When ReMoO6 in P6/mmm is calculated with WC (remark: doubtful: it includes the strain energy of another functional's geometry), the relative energy vs. Cmmm ordering is 9.494 meV atom⁻¹.
When HfTa in I41/amd is calculated with revPBE (remark: doubtful: it includes the strain energy of another functional's geometry), the relative energy vs. Cmmm ordering is 0.352 meV atom⁻¹.
When Y3AlN4 in Cmmm (Immm order with 42% unlike pairs) is calculated with PET-MAD-S 1.6 (machine-learned potential), the relative energy vs. Cmmm ordering is -0.411 meV atom⁻¹.
When TeSe3 in P4/mmm is calculated with LAK (remark: doubtful: it includes the strain energy of another functional's geometry), the relative energy vs. Cmmm ordering is 57.09 meV atom⁻¹.
We ran PET-OMat-S (machine-learned potential) on TiV3O8 in #44 and found that its relative energy vs. Cmmm ordering is -0.987 meV atom⁻¹.
We ran PBE on W2TeO9 in Cm and found that its relative energy vs. Cmmm ordering is -12.88 meV atom⁻¹.
We ran HSE06+D3(BJ) on LaSc3N4 in #221 (Imma order with 50% unlike pairs) (remark: doubtful: it includes the strain energy of another functional's geometry) and found that its relative energy vs. Cmmm ordering is 132.5 meV atom⁻¹.
When NbW in #221 is calculated with PET-OMAD-S (machine-learned potential), the relative energy vs. Cmmm ordering is 2.430 meV atom⁻¹.
When WMo in #166 is calculated with EAM (force field), the relative energy vs. Cmmm ordering is 2.903 meV atom⁻¹.
When B2 TaMo is calculated with PET-OMat-S (machine-learned potential), the relative energy vs. Cmmm ordering is -84.31 meV atom⁻¹.
We ran PBEsol on YScIn2N4 in #10 and found that its relative energy vs. Cmmm ordering is -23.23 meV atom⁻¹.
We ran MACE-MPA-0 (machine-learned potential) on TaW in #141 and found that its relative energy vs. Cmmm ordering is -4.404 meV atom⁻¹.